{"compound": "Fe5Co2Pt2Ni", "space_group": "P4mm", "method": "MACE-MPA-0 (machine-learned potential)", "volume [Å³/atom]": 12.7}
{"compound": "BaO6Br2", "space_group": "C2/c", "system": "V_{Br}^0, periodic cell with 36 atoms", "method": "mBEEF", "net spin moment of the cell [μB]": 1, "largest spin moment on one atom [μB]": 0.378}
{"compound": "Ir3Cu", "space_group": "P4/mmm", "system": "Rh_{Ir} (next to 12 Ir), 4.17% Rh doping", "method": "r²SCAN", "lattice constant a [Å]": 2.715, "lattice constant c [Å]": 7.378, "mean distance from the doped site to its 12 nearest neighbours [Å]": 2.691, "change in volume per atom [%]": -0.119}
{"compound": "TaNbW6", "space_group": "Imm2", "system": "(100) surface, 7.9 Å film", "method": "PET-MAD-S 1.6 (machine-learned potential)", "surface energy [J/m2]": 3.87}
{"compound": "Ta2Ir2Au", "space_group": "P4/mbm", "system": "V_{Au}^0, periodic cell with 30 atoms", "method": "r²SCAN", "mean outward shift of the defect site's first shell of neighbours [Å]": -0.015, "largest shift of a host atom [Å]": 0.113}
{"compound": "(100)-oriented Fe2IrRh6 surface", "space_group": "C2/m", "system": "12.4 Å thick film", "method": "r²SCAN", "density of states within about 0.2 eV of the Fermi level [states/eV per atom]": 1.150, "spin polarisation near the Fermi level [%]": 13.17, "largest spin moment on one atom [μB]": 3.314}
{"compound": "Rh2O3(II)-type iron(III) oxide", "space_group": "Pbcn", "system": "Se_{O} (site 1 of 2), substituted fraction x = 1/24", "method": "mBEEF", "remark": "doubtful: the run may have ended in a false, metastable or unconverged electronic or spin state", "net spin moment of the cell [μB]": 72}
{"compound": "Ti2Pt9In", "space_group": "P4/mmm", "system": "vanadium incorporated on the Ti sublattice, substituted fraction x = 1/4", "method": "PET-OMat-S (machine-learned potential)", "substitution energy [eV]": 1.79}